Computed values

crystal & space group & method & result \\
\hline
ordered Hf$_{0.5}$Ti$_{1.5}$N & #38 & r2SCAN & density ρ 7.423 g/cc; average nearest-neighbor distance ⟨d$_{NN}$⟩ 2.102 Å; lattice parameter along the a axis 3.085 Å; lattice parameter b 6.995 Å; length of lattice vector c 7.259 Å; average distance from the Ti site to its 3 nearest neighbors 2.087 Å \\
SrCu$_{2}$Al & #166 & r2SCAN & density ρ 4.746 g/cc; average nearest-neighbor distance ⟨d$_{NN}$⟩ 2.617 Å; lattice parameter along the a axis 4.268 Å; length of lattice vector c 16.09 Å; average distance from the Sr site to its 14 nearest neighbors 3.450 Å \\
Nb4B2SnSb & P-6m2 & r2SCAN & density ρ 7.975 g/cc; average nearest-neighbor distance ⟨d$_{NN}$⟩ 2.436 Å; lattice parameter along the a axis 3.378 Å; length of lattice vector c 13.35 Å; average distance from the Sb site to its 6 nearest neighbors 2.856 Å \\
Ta$_{2}$Cu$_{2}$Si$_{2}$AsP & #99 & r2SCAN & density ρ 9.316 g/cc; average nearest-neighbor distance ⟨d$_{NN}$⟩ 2.498 Å; lattice parameter along the a axis 3.487 Å; length of lattice vector c 9.545 Å; avg. 1NN shell distance (Ta site) 2.750 Å \\
LaLiOSe & #129 & r2SCAN & density ρ 5.258 g/cc; average nearest-neighbor distance ⟨d$_{NN}$⟩ 2.469 Å; lattice parameter along the a axis 4.092 Å; length of lattice vector c 9.086 Å; average distance from the Li site to its 8 nearest neighbors 2.726 Å \\
SrGeSn2O6 & Imm2 & HSE06 & density ρ 6.148 g/cc; average nearest-neighbor distance ⟨d$_{NN}$⟩ 2.067 Å; lattice parameter along the a axis 5.681 Å; lattice parameter b 8.060 Å; length of lattice vector c 5.824 Å; average distance from the Ge site to its 5 nearest neighbors 2.214 Å \\
scandium orthotantalate (ScTaO$_{4}$) & #14 & r2SCAN & density ρ 6.714 g/cc; average nearest-neighbor distance ⟨d$_{NN}$⟩ 1.994 Å; lattice parameter along the a axis 5.719 Å; lattice parameter b 4.784 Å; length of lattice vector c 5.688 Å; ∠(a, c) of the conventional cell 112.9 degrees \\
PdInSn & #65 & PBEsol & density ρ 8.884 g/cc; average nearest-neighbor distance ⟨d$_{NN}$⟩ 2.809 Å; lattice parameter along the a axis 6.373 Å; lattice parameter b 12.44 Å; length of lattice vector c 3.206 Å; average distance from the Pd site to its 11 nearest neighbors 2.907 Å \\
Ti3Zn & P63/mmc & r2SCAN & density ρ 5.383 g/cc; average nearest-neighbor distance ⟨d$_{NN}$⟩ 2.764 Å; lattice parameter along the a axis 5.649 Å; length of lattice vector c 4.665 Å; average distance from the Zn site to its 12 nearest neighbors 2.823 Å \\
Zn$_{2}$Si$_{2}$P$_{2}$SbAs & #1 & r2SCAN & density ρ 4.312 g/cc; average nearest-neighbor distance ⟨d$_{NN}$⟩ 2.339 Å; lattice parameter along the a axis 5.597 Å; lattice parameter b 5.624 Å; length of lattice vector c 6.690 Å; average bond length from As to its 4 closest atoms 2.434 Å \\
Lu$_{3}$Ni$_{2}$O$_{6}$ & #139 & PBEsol & density ρ 9.955 g/cc; average nearest-neighbor distance ⟨d$_{NN}$⟩ 2.035 Å; lattice parameter along the a axis 3.755 Å; length of lattice vector c 17.47 Å; avg. 1NN shell distance (Lu site) 2.283 Å \\
ordered K$_{2}$Se$_{0.5}$Te$_{0.5}$ & #166 & r2SCAN & density ρ 2.410 g/cc; average nearest-neighbor distance ⟨d$_{NN}$⟩ 3.370 Å; lattice parameter along the a axis 5.615 Å; length of lattice vector c 27.48 Å; avg. 1NN shell distance (K site) 3.637 Å \\
Sr2Bi2S7 & Imma & r2SCAN & density ρ 4.657 g/cc; average nearest-neighbor distance ⟨d$_{NN}$⟩ 2.707 Å; lattice parameter along the a axis 10.27 Å; lattice parameter b 10.84 Å; length of lattice vector c 10.47 Å; avg. 1NN shell distance (S site) 2.626 Å \\
ScHgGaAl & #47 & r2SCAN & density ρ 7.736 g/cc; average nearest-neighbor distance ⟨d$_{NN}$⟩ 2.923 Å; lattice parameter along the a axis 4.133 Å; lattice parameter b 4.135 Å; length of lattice vector c 4.299 Å; average distance from the Hg site to its 12 nearest neighbors 2.962 Å \\
Hf$_{6}$Mn$_{3}$NiIr$_{2}$ & #71 & r2SCAN & density ρ 14.32 g/cc; average nearest-neighbor distance ⟨d$_{NN}$⟩ 2.748 Å; lattice parameter along the a axis 4.515 Å; lattice parameter b 6.367 Å; length of lattice vector c 13.55 Å; average bond length from Ir to its 8 closest atoms 2.773 Å \\
LaAgSe$_{2}$ & #10 & r2SCAN & density ρ 5.806 g/cc; average nearest-neighbor distance ⟨d$_{NN}$⟩ 2.760 Å; lattice parameter along the a axis 6.862 Å; lattice parameter b 4.411 Å; length of lattice vector c 7.649 Å; ∠(a, c) of the conventional cell 90.04 degrees \\